Calculated properties

DFT-PBE run on PtNiCu₆ [P4/mmm], ε_biax = +4.5% in the (001) plane finished: V/N = 12 A^3/atom
DFT (LDA) run on Ni₂GaBi [Pmc2₁], uniaxial [001] strain of +1.2% finished: V/N = 16 A^3/atom
PET-MAD-S 1.6+D3(BJ) (machine-learned potential) run on Y₂ScInN₄ [R3̄m], ε_biax = +3% in the (101̄0) plane finished: V/N = 14 A^3/atom
DFT-PBEsol run on ordered Sc₀.₇₅In₀.₂₅N [Pm3̄m] finished: V/N = 12 A^3/atom